First-principles data

crystal; symmetry; system; method; remark; result
isolated neutral B–La atom pair; -; lowest electronic state found, positive when La carries the partial positive charge; scalar-relativistic r2SCAN; -; "dipole at 1 Å internuclear separation 4.63 D; dipole at 1.1 Å internuclear separation 5.64 D; dipole at 1.2 Å internuclear separation 6.38 D; dipole at 1.3 Å internuclear separation 6.82 D; dipole at 1.4 Å internuclear separation 6.82 D; dipole at 1.5 Å internuclear separation 6.56 D"
fluorinated β-Ga₂O₃(010) with 11.6 F/nm²; -; ligand transfer F* + SiBr4 → Br* + SiFBr3, which hands Br to a top Ga atom (originally bonded to 3 F and 2 O), lateral cell area of 1.37 nm²; rev-vdW-DF2//r2SCAN+rVV10; "r2SCAN+rVV10 missed its lab check on barriers; the saddle covers only part of the step; the surface is metastable, as it has a lower form"; "E(TS) − E(adsorbed state) 0.65 eV; transition-state energy relative to the separated reactants -0.03 eV; activation energy of the reverse reaction, measured from the adsorbed products 1.35 eV; overall activation barrier including product desorption (maximum energy increase from any state to a subsequent one) 0.66 eV"
L12 PdCu₃; Pm3̄m; -; r²SCAN; not checked against measurements; "λ 0.130; transport electron-phonon coupling constant λtr 0.129; logarithmically averaged phonon energy ħω_log 16.0 meV"
amorphous InGaZnO_x (In/Ga/Zn molar ratio 2/1/3); -; "H atom (neighbours Zn at 1.70 Å (which has 4 O), In at 2.02 Å (5 O); nearest O at 2.28 and 2.49 Å) with the most spin in its sphere at interstitial H (charge 0; as H on metal; nearest metals Zn at 1.7 Å, In at 2.0 Å, Zn at 2.8 Å, Zn at 2.9 Å and Zn at 3.0 Å)"; LAK on r2SCAN geometries; "a learned potential made the glass; the structure isn't a minimum in HSE06; this form is never the stable one in HSE06"; s-channel spin population in the atom's projector augmented-wave sphere 0.174 electrons
Hf₀.₅Zr₀.₅O₂:Al,Si (P21/c monoclinic), Al on 12.5% and Si on 6.25% of cation sites, compensating vacancies on 3.12% of O sites; -; zero external stress, random alloy modelled by one Hf₁₃Zr₁₃Al₄Si₂O₆₂ SQS; GGA-PBEsol; not checked against measurements; "shortest cell edge in the pseudocubic setting 5.083 Å; intermediate pseudo-cubic cell parameter 5.107 Å; longest pseudocubic lattice parameter 5.308 Å"
monoclinic Hf₀.₅Zr₀.₅O₂, space group P21/c, doped with aluminum (6.25% of cation sites) and containing 1.56% compensating oxygen vacancies; -; -1% biaxial strain relative to the polar phase's (001) plane, lowest-energy orientation for this phase, one Hf₁₅Zr₁₅Al₂O₆₃ SQS cell; r2SCAN+rVV10; -; "cell volume divided by the number of cation sites 33.78 Å^3; σ∥ (mean in-plane stress, tensile positive) -4.3 GPa"
aqueous conversion of [MoO2(C2H2O3)(OH)(H2O)]⁻ (octahedral, singlet, ligand bound by 1 alcohol O and 1 carboxyl O) to [MoO2(C2H2O3)(OH)]⁻ (square pyramidal, singlet, ligand bound by 1 alcohol O and 1 carboxyl O); -; "balanced by liquid water; ligand, in any protonation state: glycolate"; ωB97M-V/SMD//B3LYP-D4 with 12 explicit outer waters and a learned potential's vibrations; "not checked against measurements; unsure by about 10 kJ/mol"; standard Gibbs free energy change at 25 °C 6.0 kJ mol⁻¹
diamond cubic Si; Fd-3m; B on Si's site next to a vacancy of Si, net spin 0 μB at charge +1 and 1 μB at charge 0; HSE; -; "generalized coordinate change ΔQ, charge states +1/0 3.65 amu^½ Å; maximum atomic displacement between charge states +1 and 0 0.36 Å"